Computed values

At the r²SCAN level, AlO3Y [P21/m] shows a bulk modulus of 145 GPa. In the lab, AlO3Y (GdFeO3-type perovskite, Pnma) shows a bulk modulus of 192 GPa (isothermal, from high-pressure compression).